Computed values

Within r²SCAN, rhombohedral KIO$_3$ (R3c) is found to have an E$_{form}$ of -1.0 eV per atom. When KIO3 (monoclinic) is measured, the formation enthalpy is -121.5 kcal/mol (298 K).
Ti10CuSn6 (P-31m) was studied in r²SCAN, where its Ti–Cu nearest-neighbor distance equals 2.55 Å, its Ti–Sn nearest-neighbor distance equals 2.77 Å and its minimum Ti–Ti interatomic distance equals 2.77 Å.
triclinic C$_{13}$H$_{18}$N$_2$O$_6$ (P-1) was studied in r2SCAN+rVV10, where its E$_{form}$ equals -0.4 eV per atom.
Within r²SCAN, DyPd2Si (Pnma) is found to have a Pd–Si nearest-neighbor distance of 2.47 Å and a Dy–Pd nearest-neighbor distance of 2.96 Å.
Within r²SCAN, tetragonal Y$_4$As$_3$Se (I4/mmm) is found to have a Re ε$_r$ at 633 nm wavelength of 8.2 and an imaginary part of the dielectric constant at a wavelength of 633 nm of 5.1.
monoclinic AlPdNiF$_6$ (C2/c) was studied in r2SCAN+U, where its compression modulus equals 60 GPa.
C18H15FN2O2 (P-1) was studied in r2SCAN with spin–orbit coupling, where its valence-band spin splitting equals 0.00 meV, its linear spin-splitting coefficient for holes equals 0.00 eV Å, its conduction band spin-splitting energy equals 0.00 meV and its conduction-band spin-splitting coefficient α equals 0.00 eV Å.
monoclinic NbZrTe$_3$ (C2/m) was studied in r2SCAN+rVV10, where its interband ε$_2$ at 3 eV equals 16 and its interband ε$_2$ at 5 eV equals 12.